Simulation summary

According to r²SCAN, a N interstitial defect in ordered Hf0.5Zr0.5O2 (#7) (spin magnetic moments of 0 and 1 μB in charge states +5 and +4, respectively, metastable in charge state +4) (remark: a lower electronic state was found; one charge is never the lowest (negative U); an unsure charge correction; one vibration describes it poorly; one charge would lose its carrier to a band; a lower structure may be missing; the host also self-traps holes; such barriers missed their lab check, and real ones can be far lower) has a ΔEb for hole capture, q = +4 (classical, from potential energy curves along the configuration coordinate) of 0.57 eV.

At the rev-vdW-DF2 level, adsorbed RhH(PF3)4 on Rh(111) with preadsorbed CO at 5.7 per nm² (surface cell area 1.57 nm²) shows a Rh–H bond length in the adsorbate of 1.82 Å.

At the G0W0@ωB97X-D3(BJ)//ωB97X-D3(BJ) level, gaseous IrCp(C4H6) (name: (butadiene)(cyclopentadienyl)iridium) (remark: not checked against measurements) shows a binding energy of occupied level 13 counted down from the HOMO, degenerate levels counted once of 14.2 eV, a binding energy of occupied level 14 counted down from the HOMO, degenerate levels counted once of 14.9 eV, a binding energy of occupied level 15 counted down from the HOMO, degenerate levels counted once of 16.6 eV, a binding energy of occupied level 16 counted down from the HOMO, degenerate levels counted once of 17.4 eV, a binding energy of occupied level 17 counted down from the HOMO, degenerate levels counted once of 17.8 eV and a binding energy of occupied level 18 counted down from the HOMO, degenerate levels counted once of 18.2 eV.

At the r2SCAN ΔSCF on r2SCAN+rVV10 geometries level, a C atom (in CH3; bonded to 3 H, and to Si of the surface) of reacted InMe3 (split into CH3In (on C and Si), CH3 (on Si) and CH3 (on C)) on unterminated 4H-SiC(11-20) surface (θ = 0.93 nm⁻²) (remark: not checked against measurements; other products may be lower) shows a C 1s BE shift relative to C coordinated to 3 H and one In in trimethylindium (TMI) vapor of -0.65 eV, a ΔBE_initial(C 1s) vs. C bonded to 3 H and In in gas-phase InMe3 of 0.66 eV and a final-state effect in the C 1s core-level binding energy shift with respect to C coordinated to 3 H and In in gas-phase TMIn of -1.31 eV.

At the RPBE on rescaled r2SCAN geometries level, a free-standing (110) nanofilm (thickness 1.14 nm) of Cu (#225) (9-atomic-layer slab, ordered F adsorption on the top side at a coverage of 5.5 × 10¹⁴ atoms/cm², conduction along [001] at 300 K) (remark: not checked against measurements) shows a ballistic Landauer conductance per unit width at μ − EF = -0.2 eV of 10.1 G₀/nm, a ballistic Landauer conductance per unit width at μ − EF = -0.1 eV of 11.0 G₀/nm, a ballistic Landauer conductance per unit width at μ − EF = +0.1 eV of 10.7 G₀/nm and a ballistic Landauer conductance per unit width at μ − EF = +0.2 eV of 11.2 G₀/nm.

According to harmonic transition-state theory on optB88-vdW//rev-vdW-DF2, the surface step Al(N(CH3)2)I* → AlI* + N(CH3)2* on ZrAl3(110) (D023 structure, Al-terminated) (remark: the same calculation in rev-vdW-DF2 missed its lab check on barriers) has a base-10 logarithm of the forward reaction rate constant in s⁻¹ at 200 °C of 3.8, a base-10 logarithm of the forward reaction rate constant in s⁻¹ at 300 °C of 5.5, a base-10 logarithm of the forward reaction rate constant in s⁻¹ at 400 °C of 6.7 and a log10 of the reverse rate constant in s⁻¹ at 300 °C, per site at unit coverages of 7.1.

At the r2SCAN + Landauer transport level, interstitial F at the Σ3 (111)[1-10] symmetric tilt grain boundary in CsCl-type NiAl (solute coverage of 1.76 nm⁻²) (remark: this method missed its lab check on pure metals' clean boundaries; may not be converged) shows a segregation-induced change in GB specific resistance of 0.363 fΩ m², a specific resistance of 1.06 fΩ m² and a specific Landauer conductance (per unit area) of 0.5028 ×10¹⁵ S/m².

At the r2SCAN+rVV10 level, a bilayer of GaSe-type Ga2SSe (S-Ga-Ga-Se from the bottom) on HfS2 in AbC CaaC stacking (atomic planes listed from the bottom, A/B/C for anions, layers strained to share one in-plane unit cell) (remark: not checked against measurements) shows an energy relative to AbC AbbA stacking of 70.73 meV per unit cell, a distance from the top atomic plane of the lower layer to the bottom atomic plane of the upper layer of 3.707 Å and an electrostatic potential jump from the vacuum below to the vacuum above of 302.4 mV.

At the r²SCAN level, an O atom (neighbours Ga at 1.82 Å (which has 4 O), Ga at 1.86 Å (4 O), Ga at 2.13 Å (5 O); 3.87 Å from the defect) at an O vacancy holding one H (charge -1; as H on metal; the missing O was bonded to 3 Ga; nearest metals Ga at 1.7 Å, Ga at 1.9 Å, Ga at 2.1 Å, Ga at 3.1 Å and Ga at 3.3 Å) in amorphous Ga2O3 (a-Ga2O3) (remark: not checked against measurements; a learned potential made the glass; metals trap two of the electrons; includes a lasting rearrangement of the glass; without the cell's charged background, about 0.2 eV higher per unit of positive charge; with the core hole its sign may differ) shows a ΔEB(O 1s, initial state) with respect to the pristine-film O average of 0.09 eV and a change in the atom's initial-state O 1s binding energy on introducing the defect of 0.36 eV.

According to HSE06-D3(BJ)//r2SCAN+rVV10, the reaction O-H* + O-La(iPrCp)2* → (O)2La(iPrCp)* + iPrCpH (later ligand exchange; following O-H* + La(iPrCp)3 → O-La(iPrCp)2* + iPrCpH; the grafted La is bonded to one O and two OH of the surface) on hydroxylated hexagonal La2O3(0001) at a coverage of 10.0 OH per nm² (1.20 nm² surface cell) (remark: r2SCAN+rVV10 missed its lab check on barriers) has an energy barrier of 1.01 eV, a reverse reaction barrier relative to the adsorbed product state of 0.11 eV and an overall activation energy, largest rise from any state to a later one, with desorption included of 2.08 eV.

At the DD-RSH-CAM level, Ba replacing Ga in ordered Ga0.875Al0.125As (#216) (ordered alloy, 24g site, 4 As neighbours at a mean 2.46 Å) (remark: not converged with the cell's size; spin-orbit coupling matters here, and is left out; this method missed its lab check) shows a (0/+1) defect level above the top of the valence band of 0.52 eV and a (0/+1) defect level below the bottom of the conduction band of 1.18 eV.

According to r²SCAN, interstitial oxygen in amorphous indium gallium zinc oxide (In:Ga:Zn = 3:1:2) (at a site where it rests at charge 0 as a peroxide ion, with O bonded to Ga at 1.86 Å, In at 2.27 Å, and O bonded to Zn at 2.02 Å, In at 2.32 Å, Fermi level at the conduction band minimum, against ½O2) (remark: a learned potential made the glass; not checked against measurements, and a related check on crystals missed; one site in one model) has an E_form, charge state -2 of -0.39 eV.